Simulation summary

formula	symmetry	system	theory	remark	result
gas-phase dissociative ionization e⁻ + SnMe3(NHtBu) → SnMe3⁺ + NHtBu + 2 e⁻	-	-	ωB97M-V//ωB97X-D3(BJ)	not checked against measurements	thermodynamic energy threshold E_thr at 0 K 9.38 eV
TiN(001)/m-ZrO₂(010)/TiN(001) stack with 5.5 extra O atoms per nm²	-	added C atom (bonded to 1 N at 1.34 Å, 2 Ti at 1.94 to 2.11 Å and 1 Zr at 2.38 Å; 0.8 Å outside the electrode's outer plane) at C on O's site (0.8 Å outside the electrode's outer plane) in a stack	LAK ΔSCF on r²SCAN geometries	atoms' shifts narrowly missed their lab check; one small model of the interface; includes a wider rearrangement of the stack; atoms move off their sites; the oxide's binding energies are probably too high	C 1s core-level binding energy referenced to EF and calibrated against one experimental peak 282.43 eV
the aqueous equilibrium [Au(H2O)4]³⁺ + Br⁻ ⇌ [AuBr(H2O)3]²⁺ + H2O	-	-	ωB97M-V/SMD//B3LYP-D4 with 12 explicit outer waters	this method missed its lab check; the method's mean absolute error on like measurements is 1.8 log units	log K for binding at 25 °C 10.8; standard molar Gibbs energy of reaction at 25 °C -61.4 kJ mol⁻¹
free-standing (0001) film of 4 cation layers cut from hexagonal (P-3m1) La2O3	-	indexed using lattice parameters 3.9, 3.9 and 6.1 Å, 2×2 simulation cell, 3 H₂O per 53 Å² added to each of the two surfaces	PBEsol on r²SCAN+rVV10 geometries	not checked against measurements; the film left that phase as it relaxed, and what it became depends on the search; the phase may yet survive in DFT; sensitive to the arrangement of H	magnitude of the vacuum-level offset between the two faces 0.00 eV
reaction Ir(MeCp)(cod)* → Ir(cod)* + (MeCp)* on Ir(111) precovered with 0.6 (MeCp) per nm²	-	1.61 nm² cell, cod: 1,5-cyclooctadiene	harmonic transition-state theory on r²SCAN+rVV10//rev-vdW-DF2	the same calculation in rev-vdW-DF2 missed its lab check on clean surfaces' barriers; any barrier to entering the layer is left out; the saddle is mainly another motion than the bond's breaking; may be too fast, as any rise to the separated fragments isn't counted	log10 of the reactive uptake coefficient at 300 °C, excluding site blocking by the layer -0.3
aqueous equilibrium [Sb(OH)3] + H3PO4 + H2O ⇌ [Sb(H2PO4)(OH)2(H2O)2]	-	ligand, in any protonation state: phosphate	r²SCAN-D4/SMD//B3LYP-D4 with 12 explicit outer waters	not checked against measurements, and ωB97M-V/SMD's mean absolute error on binding constants is 1.8 log units	base-10 logarithm of the equilibrium constant at 25 °C -3.6
F on O's site in amorphous In-Ga-Zn oxide (In:Ga:Zn = 3:1:2)	-	at an O site originally bonded to Zn at 1.96 Å, Zn at 2.05 Å, In at 2.11 Å, In at 2.31 Å	HSE06	a learned potential made the glass; not checked against measurements; one site in one model	ΔE_rxn of O vacancy filling (½F₂ reference, charge 0 → +1, EF = EC, negative when favored) -4.79 eV; ΔE_rxn of O vacancy filling (½F₂ reference, charge +2 → +1, EF = EC, negative when favored) -4.20 eV
CdI2-type HfS₂	-	boron replacing hafnium (B_Hf)	r²SCAN+rVV10	-	boron Bader net charge at a total defect charge of +1 1.66 e; boron Bader net charge at a total defect charge of -1 1.75 e
gaseous Ir(hfac)(CO)2⁺	-	doublet, cation of: dicarbonyl(hexafluoroacetylacetonato)iridium	ωB97X-D3(BJ)	-	net Hirshfeld charge on the Ir atom 0.49 e; Hirshfeld charge on the hexafluoroacetylacetonato ligand 0.04 e; Hirshfeld charge per carbonyl ligand 0.23 e; Hirshfeld spin density on Ir 0.98; Hirshfeld spin population on the hexafluoroacetylacetonato ligand 0.02; Hirshfeld-integrated spin density on each CO fragment 0.00
a shorted capacitor of polar (Pca21) Hf0.5Zr0.5O2 (001) between Mo(110) electrodes	-	8 cation planes thick, ordered alloy, bcc Mo strained to fit the film, abrupt single-domain model, polarization counted from cubic fluorite, with 1 O added for each outermost cation at its top interface, at the top electrode	r²SCAN+rVV10	this method missed its lab check; includes any change in the interface's bonding	electron barrier with polarization pointing away from the electrode minus that with it pointing toward the electrode 0.40 eV; electron barrier for polarization away from the electrode minus that for polarization toward it, with the difference scaled to a thick film 0.43 eV; effective charge-screening length l_eff 0.034 Å
amorphous In-Ga-Zn-O (In:Ga:Zn = 4:2:3)	-	O atom (bonded to 2 In and 1 Ga at 1.83 to 2.17 Å), non-defective cell, melt-quench realization 1	r²SCAN with semicore states	such values missed their lab check; a learned potential made the glass	C_Q (e²qQ/h) of ¹⁷O 4.57 MHz
hydroxylated m-HfO₂(1̄11) (2.3 terminal OH and 2.3 μ-OH per nm²)	-	band of the symmetric C-H stretch of CH3 bonded to Si (3 modes per cell) at the reacting site after the step O-H* + SiMe3Cl → O-SiMe3* + HCl, cell area 1.3 nm²	r²SCAN+rVV10	such values missed their lab check in r2SCAN+rVV10; the product may have lower forms	position of the band's lowest-lying mode in the harmonic approximation 2971 cm-1; harmonic frequency ω of the band's highest-frequency mode 3009 cm-1
Si(100)-(2×1):H with one H per dimer atom	-	SiH2I2 adsorbed, surface cell area 1.18 nm², p = 10 Pa	transition-state theory on rev-vdW-DF2//r²SCAN+rVV10	not checked against measurements	lg θeq for molecular adsorption at 250 °C, with no reactions considered -10.2
amorphous In-Ga oxide (In:Ga = 1:5)	-	Ga atom (bonded to 4 O; to 5 O without the defect; 3.82 Å from the defect) at interstitial H (charge +1; as a hydroxyl; nearest metals Ga at 2.3 Å, Ga at 2.4 Å, Ga at 2.5 Å, Ga at 2.8 Å and Ga at 3.4 Å)	r²SCAN	such values missed their lab check; a learned potential made the glass; includes a lasting rearrangement of the glass; the sign means little, as η is near 1	C_Q(⁷¹Ga) 23.4 MHz; electric field gradient asymmetry parameter 0.99
monoclinic As2Se3	P21/c	interstitial H, with the pure elements as reservoirs	HSE06	a lower state may be missing; not checked against measurements	defect formation energy with EF halfway between the VBM and CBM 0.81 eV; lowest-formation-energy charge state at midgap 1 e; ΔEf(q = +1) with the Fermi energy at the VBM -0.22 eV; ΔEf(q = -1) with the Fermi energy at the VBM 2.06 eV
amorphous In-Ga-Zn oxide (In:Ga:Zn = 10:1:1)	-	hydroxyl's O at interstitial H (charge +1)	HSE06 on r²SCAN geometries	such values missed their lab check; a learned potential made the glass; some sites aren't minima in HSE06; some sites include a lasting rearrangement of the glass	mean magnitude of the ¹⁷O quadrupolar coupling constant C_Q over 15 sites 5.28 MHz; ¹⁷O NMR quadrupolar coupling magnitude abs(C_Q), lowest of 15 sites 3.73 MHz; ¹⁷O C_Q magnitude (max of 15 sites) 6.70 MHz; ¹⁷O C_Q magnitude std. dev. (1σ, 15 sites) 0.94 MHz; size of the quadrupole coupling C_Q of ¹⁷O (mean over the 4 sites where it's bonded to 2 In) 5.90 MHz; ¹⁷O NMR quadrupolar coupling magnitude abs(C_Q), averaged over the 4 sites with 2 O–In and 1 O–Zn bonds each 4.81 MHz
zinc-blende GaP	No. 216	carbon replacing phosphorus (C_P), q = -1, defect density 1×10²⁰ cm⁻³, RTA at 300 K, without phonon-carrier scattering	r²SCAN + T-matrix and Boltzmann transport	this method missed its lab check on dopants that give free carriers; the defect's scattering is probably a little low	frequency at which the cumulative κL reaches 50% of its total 1.9 THz; phonon mean free path Λ corresponding to a normalized cumulative thermal conductivity of 50% 780 nm
the gas-phase protolysis WCl5 + CH3OH → W(CH3O)Cl4 + HCl	-	-	transition-state theory with Eckart tunneling on PBE0-D3(BJ)//ωB97X-D3(BJ)	the same calculation in ωB97M-V missed its lab check on rates; overstated, as the saddle lies below the reactants; strong spin-orbit coupling is left out	log10 k at 100 °C (high-pressure limit, k in cm³ molecule⁻¹ s⁻¹) -12.9; log10 k at 200 °C (high-pressure limit, k in cm³ molecule⁻¹ s⁻¹) -13.1; log10 k at 300 °C (high-pressure limit, k in cm³ molecule⁻¹ s⁻¹) -13.2; log10 k at 400 °C (high-pressure limit, k in cm³ molecule⁻¹ s⁻¹) -13.2
the gas-phase dissociative electron attachment e⁻ + As(SiH3)2 → As(SiH3) + SiH3⁻	-	-	B2GP-PLYP-D3(BJ)//ωB97X-D3(BJ)	not checked against measurements	thermodynamic energy threshold E_thr at 0 K 1.41 eV
bare NiSi(010), in the setting Pnma, whose b is the shortest axis	-	C atom (in C8H13Pt; bonded to 3 H and Pt; C-Pt 2.07 Å) of reacted Pt(MeCp)Me3 (split into C8H13Pt (on Si) and CH3 (on Si)), coverage 0.89 per nm²	RPBE ΔSCF on r²SCAN+rVV10 geometries	its lab check passed, but had no case like this; the thin slab distorts; the surface is metastable, as it has a lower form; other products may be lower	C 1s core-level binding energy relative to EF (calibrated against one experimental peak) 283.99 eV
amorphous MoO₃ with 4.1 × 10¹⁴ OH/cm² (model of Mo native oxide)	-	tricarbonyl(trimethylenemethane)ruthenium adsorbed on a full inhibitor layer of 3-hexyne (bound by hexyne + H* → C6H11*; 2.7 per nm²), less one molecule per cell,, 1.46 nm² supercell	transition-state theory on HSE06-D3(BJ)//r²SCAN+rVV10	not checked against measurements; one patch of a glass that a learned potential made; with estimated vibrations	Arrhenius activation energy of molecular desorption at 250 °C 0.71 eV; log10(k_des/s⁻¹) for molecular desorption at 150 °C 9.1; log10(k_des/s⁻¹) for molecular desorption at 250 °C 10.8; log10(k_des/s⁻¹) for molecular desorption at 350 °C 11.8
amorphous In-Ga-Zn oxide (In:Ga:Zn = 1:3:2)	-	O atom (of those within 4 Å) whose 1s level changes most at an O vacancy (charge +2)	r²SCAN ΔSCF	not checked against measurements; a learned potential made the glass; some sites include a lasting rearrangement of the glass	1σ spread of the O 1s core-level binding-energy shift over 19 sites 0.47 eV
Si at the Σ7 (21-30)[0001] symmetric tilt grain boundary in hcp Ru	-	substituting for Ru, 1.64 solute atoms per nm²	r²SCAN	the solute changed the boundary's structure	minimum Si-Ru distance 2.34 Å; net atomic charge of the Si solute from Bader analysis 0.61 e; additional expansion perpendicular to the boundary plane vs. the clean boundary -0.09 Å
rutile SnO₂	No. 136	diffusion of interstitial fluorine, path: the lowest for long-range travel along one line, charge -1	HSE06	not checked against measurements	activation energy for migration 0.08 eV; ΔVm (> 0 if the migration barrier rises under compression) 0.6 Å3; dE_m/dε for in-plane biaxial strain, (001) plane (ε > 0 in tension) -6 meV/%; smallest signed change in migration barrier per unit tensile strain over all orientations, uniaxial stress along [100] -43 meV/%; upper limit over orientations of the slope of hopping barrier versus tensile strain, uniaxial loading along [100] 40 meV/%